At the rMS-RPBEl level, CeAg₃Sb₂ (P-3m1, #164) shows an enthalpy of formation of -0.39 eV/atom.

At the DFT-PBEsol level, PdCo2PtGe2 (Amm2) (at 1.5 GPa) shows a density of states within about 0.4 eV of the Fermi energy of 0.762 states/eV per atom and a largest on-site spin moment of 1.211 μ_B.

At the CHGNet 0.3.0 (machine-learned potential) level, KPrS2 (R-3m) shows a bulk modulus B of 30 GPa.

At the DFT-PBEsol level, In₂CoNiSb₂ (R3m, #160) shows an enthalpy of formation of -0.14 eV/atom.

According to r2SCAN+rVV10, AgScS₂ (P3m1, #156) has an electron band mass of 0.88 m0.

According to AM05, CrPd₅Cu₂ (I4/mmm, #139) (in the CrNi₅Cu₂ lattice) has a total magnetic moment per atom of 0.27 μB/atom.

At the ωB97X level, CBr₃F₃Ge (C2/m, #12) (P = 4 GPa) shows a theoretical E_g of 9.54 eV.

According to MS-B86bl, Pt₂Ni₃Pb₄ (P3m1, #156) (-2.25% biaxial strain in (0001), no Poisson relaxation) has a density of states within about 0.2 eV of the Fermi energy of 0.488 states/eV per atom.

According to DFT-HSE06, InAl₅As₄P₂ (P3m1, #156) has an a-axis lattice constant of 4.008 Å, a c-axis length of 19.75 Å, a density ρ of 3.695 g/cm3, an average nearest-neighbor distance ⟨d_NN⟩ of 2.432 Å, a minimum distance from As to its nearest neighbors of 2.454 Å and a distance from As to its farthest first-shell neighbor of 2.636 Å.

At the vdW-DF3-opt2 level, MgPtNiIn (F-43m, #216) (uniaxial strain ε = +1% along [111]) shows a cell volume per atom of 15.7 Å3/atom.

At the DFT-PBEsol level, Hf₂Ti₂NbN₅ (R-3m, #166) (+1.2% (0001) biaxial strain) shows a cell volume per atom of 10.6 Å3/atom.

At the MACE-MPA-0 (machine-learned potential) level, Hf3Zr2N4 (C2/m) (remark: without LO-TO splitting) shows a highest-frequency Γ mode without LO–TO splitting of 488 1/cm.